PbSi4O9 (P-6c2) was studied in PBEsol, where its elastic-constant Debye temperature TD equals 497.7 K. Within HSE06, HfPd (P4/nmm) is found to have an elastic-constant Debye temperature TD of 275.0 K. AlMo5 (Cmmm) was studied in HSE06, where its elastic-constant Debye temperature TD equals 457.2 K. Within r2SCAN, ZrCrSb (Pnma) is found to have an elastic-constant Debye temperature TD of 332.2 K. Within PBEsol, La3Ga (P4/mmm) is found to have an elastic-constant Debye temperature TD of 168.2 K. ordered TiAuAl0.5Ga0.5 (P-4m2) was studied in PBEsol, where its elastic-constant Debye temperature TD equals 312.6 K. L10 VIr (P4/mmm) was studied in PBEsol, where its elastic-constant Debye temperature TD equals 421.5 K. BaHOI (P63mc) was studied in PBEsol, where its elastic-constant Debye temperature TD equals 148.7 K. K2InGaSb2 (Cm) was studied in r2SCAN, where its elastic-constant Debye temperature TD equals 155.9 K. MgYNO (Pca21) was studied in PBEsol, where its elastic-constant Debye temperature TD equals 606.5 K. Within HSE06, CsGdSeS (P2/m) is found to have an elastic-constant Debye temperature TD of 220.4 K. Ga2Al4Sb5As (Cm) was studied in PET-MAD-S 1.6 (machine-learned potential), where its elastic-constant Debye temperature TD equals 276.5 K. Ga3BAs4 (Cm) was studied in GFN1-xTB (tight binding), where its elastic-constant Debye temperature TD equals 316.6 K. Within r2SCAN, Ag2AuGa4 (C2/m) is found to have an elastic-constant Debye temperature TD of 183.1 K. Within PBEsol, HfTiS4 (I-4) is found to have an elastic-constant Debye temperature TD of 158.4 K. SrTe3 (P-421m) was studied in r2SCAN, where its elastic-constant Debye temperature TD equals 178.8 K. TiPdGe (P-6m2) was studied in PET-OMat-S (machine-learned potential), where its elastic-constant Debye temperature TD equals 358.2 K. Within r2SCAN, Lu3Pb7 (Cmmm) is found to have an elastic-constant Debye temperature TD of 138.8 K. BaZrN2 (I-42d) was studied in PBEsol, where its elastic-constant Debye temperature TD equals 279.3 K. CaYIr2Ga (Imm2) was studied in r2SCAN, where its elastic-constant Debye temperature TD equals 264.9 K. TaPt2Ni (I-4m2) was studied in MACE-MPA-0 (machine-learned potential), where its elastic-constant Debye temperature TD equals 328.7 K. CdAt2 (I-42d) was studied in PBEsol, where its elastic-constant Debye temperature TD equals 81.12 K. NiPtSi4 (P21212) was studied in HSE06, where its elastic-constant Debye temperature TD equals 433.7 K. TiPtGe (P21/m) was studied in PBEsol, where its elastic-constant Debye temperature TD equals 297.7 K.